formula  symmetry  case  functional  remark  result
otherwise H-covered Si(001)-2×1  -  reaction GeCl2(g) → GeCl2* (addition to dangling bonds; the Ge atom bridges the two sites) at the two atoms of one dimer (bare Si and bare Si), 2.36 nm² cell  r2SCAN+rVV10  one of the step's bonds has already formed  ZPE shift of the initial-state adsorption energy (before reaction) 0.04 eV
quartz (SiO₂)  P3₂21, trigonal  Ir substituting for Si, N↑ − N↓ equivalent to 2 μB at q = -3 and 1 μB at q = -4  DFT-HSE06  the spin is unsure; an unsure charge correction; such values missed their lab check  lattice relaxation energy in charge state -3, starting from the relaxed structure of charge state -4 1.00 eV; mean number of phonons emitted (Huang–Rhys factor) on relaxing in charge state -3 from the charge -4 geometry 24; effective phonon energy at charge -3, -3/-4 configuration coordinate 31 meV; lattice relaxation energy in charge state -4, starting from the relaxed structure of charge state -3 1.03 eV; mean number of phonons emitted (Huang–Rhys factor) on relaxing in charge state -4 from the charge -3 geometry 25; effective phonon energy at charge -4, -3/-4 configuration coordinate 32 meV
non-crystalline In–Ga–Zn oxide with [In]:[Ga]:[Zn] = 4:2:3  -  H atom (neighbours Ga at 1.58 Å (which has 3 O), In at 2.41 Å (5 O); nearest O at 2.64 and 2.73 Å) at an O vacancy holding one H (charge +1; as H on metal; the missing O was bonded to 1 In, 1 Ga and 1 Zn; nearest metals Ga at 2.0 Å, Zn at 2.0 Å, In at 2.2 Å, In at 3.2 Å and In at 3.3 Å)  LAK on r2SCAN geometries  such values missed their lab check, which had only other elements; a learned potential made the glass; includes a lasting rearrangement of the glass  ²H C_Q 0.075 MHz; EFG asymmetry parameter η 0.08
Mg/Ti co-substituted wurtzite AlN with cation-site fractions of 16.7% Mg and 16.7% Ti  -  (0001) film, biaxial strain ε = -2%, one quasi-random cation arrangement in an Al₃₂Mg₈Ti₈N₄₈ cell  r2SCAN+rVV10  -  average Bader charge of Al 2.50 e; average Bader charge of Mg 1.69 e; average Bader charge of Ti 2.03 e; average Bader charge of N -2.29 e
HCl* → Cl* + H* on Al-terminated Al₃Ta(110)  -  -  harmonic transition-state theory on optB88-vdW//rev-vdW-DF2  the same calculation in rev-vdW-DF2 missed its lab check on barriers; a lower minimum than the products' lies just after the saddle  log10 of the site-normalized backward rate constant in s⁻¹ at unit coverages, 300 °C 0.7
the reaction SiH2OH* → SiH2* + OH* on Mo(110)  -  -  optB88-vdW//rev-vdW-DF2  not checked against measurements  reaction energy for separately adsorbed reactants and products -0.37 eV
additional tin atom in the amorphous Al₂O₃ matrix  -  charge +2, Fermi level at the gap centre, ⟨lowest-energy site⟩ averaged over the simulation cells  HSE06 on r2SCAN geometries  not checked against measurements; a learned potential made the glass  formation energy with μ_Sn set to the energy of an isolated Sn atom -2.22 eV
monoclinic (P21/c) ZrO₂ with La on 3.12% and Ga on 3.12% of cation sites and compensating vacancies on 1.56% of O sites  -  zero pressure, one Zr₃₀LaGaO₆₃ SQS  HSE06 on r2SCAN+rVV10 geometries  not checked against measurements  relative energy with respect to the ferroelectric Pca2_1 phase -47.2 meV per formula unit
corundum (Al₂O₃)  -  C substituting for O neighboring an O vacancy, most stable geometry for each charge state  DFT-HSE06  the supercell may bias an open shell's anisotropy; not checked against measurements  lowest eigenvalue of the elastic dipole tensor in charge state +1, with the Fermi level at the VBM (positive for lattice expansion) 7.7 eV; second-largest principal value of the elastic dipole tensor P_ij at q = +1 with the Fermi level at the valence band edge (positive sign for expansion) 13.1 eV; maximum eigenvalue of the elastic dipole tensor P_ij for q = +1 and E_F = E_VBM (positive = expansive) 16.4 eV
GaN  -  interstitial Pt atom, N↑ − N↓ equivalent to 1 μB at q = +1 and 0 μB at q = 0  DFT-HSE06  such barriers missed their lab check, and real ones can be far lower  ΔE_b for electron capture, q = +1 (classical, from potential energy curves along the configuration coordinate) 0.60 eV; ΔE_b for e⁻ capture (Marcus), initial charge state +1 0.82 eV; classical h⁺ capture barrier (CCD curve crossing, q_initial = 0) 0.22 eV; E_b (Marcus), hole capture, q = 0 0.11 eV
O vacancy in the vicinity of the a-In₃GaZn₂O₈/a-HfO₂ interface  -  distance to interface 1 = 4.0 Å, in a-In₃GaZn₂O₈, nearest neighbors 3 × In, 1 × Zn  HISS  one site in one model; shallow levels aren't counted; the defect moves or rebonds away from this site; a lower structure may be missing  q(E_F = E_VBM), a-In₃GaZn₂O₈ 2 e; stable charge state at the CBM of amorphous In₃GaZn₂O₈ 0.00 e
tetragonal (P42/nmc) ZrO2 with Sr on 6.25% of the cation sites and compensating vacancies on 3.12% of the O sites  -  stress-free, one quasi-random Zr30Sr2O62 cell  HSE06 on r2SCAN+rVV10 geometries  the same calculation in r2SCAN+rVV10 missed its lab check  relative energy with respect to the ferroelectric Pca2_1 phase -8.4 meV per formula unit
SiC  F-43m  interstitial He at the intrinsic stacking fault on (111), charge 0, relative to its lowest site in the bulk  HSE06 on r2SCAN geometries (VASP)  not checked against measurements  relative defect energy ΔE at a site with 3 silicon and 3 carbon neighbours, 1.4 Å from the fault mid-plane on the anion-face side -0.569 eV
near-interface Si dangling bond backed by three C, SiO₂ on 4H-SiC(11̄00)  -  0.3 Å deep in the 4H-SiC, measured from interface 1  DFT-r2SCAN  one site in one model; the same calculation in HSE06 failed its lab check  defect level (+1/0) above E_V of 4H-SiC 1.09 eV; defect level (0/-1) above E_V of 4H-SiC 2.54 eV
SiH₃CH₃_ad → SiH₂CH₃_ad + H_ad on RhSi(011) (MnP-type, Si-terminated, axes b < a < c)  -  -  r2SCAN+rVV10//rev-vdW-DF2  not checked against measurements  reaction energy for separately adsorbed reactants and products -1.18 eV
adsorbate-free Ru (0001) facet  -  surface Ru atom (bonded to H and 9 Ru; level with the adsorbate-free surface's top heavy atom; one of 3 alike) beside the adsorbed product of the step H2O → OH* + H* (H2O dissociates at a bond to H), surface concentration Γ = 0.99 nm⁻²  r2SCAN ΔSCF on r2SCAN+rVV10 geometries  the product may have lower forms  Ru 3d5/2 XPS peak position on a Fermi-referenced binding-energy scale calibrated with one measured line 279.70 eV; Ru 3d5/2 CLS relative to the substrate component -0.29 eV; initial-state contribution to the Ru 3d5/2 core-level shift relative to the substrate peak -0.22 eV; relaxation contribution to the Ru 3d5/2 chemical shift with respect to the substrate peak -0.07 eV